Simulation summary

| compound | symmetry | case | theory | mean electron effective mass [m_e] |
|---|---|---|---|---|
| Cd2ZnTe3 | No. 44 | - | PBE | 0.06 |
| HgGa2S4 (mercury thiogallate) | No. 40 | - | PBEsol | 0.20 |
| ordered Sn0.5Ge0.5O2 | No. 30 | -1.5% biaxial strain in the (001) plane | rev-vdW-DF2 | 0.19 |
| Cs2LiLuCl6 | No. 166 | -1.2% uniaxial strain along [11-20] | PBE | 1.18 |
| Ge2SiN4 | No. 6 | +3.6% shear strain between [001] and [010] | PBEsol | 0.33 |
| K2CdHgCl6 | P4/mmm | - | PBE | 0.21 |
| ordered GeS0.25Se0.5Te0.25 | No. 6 | - | r²SCAN+rVV10 | 0.28 |
| HgCd5Te6 | Cm | - | PBEsol | 0.03 |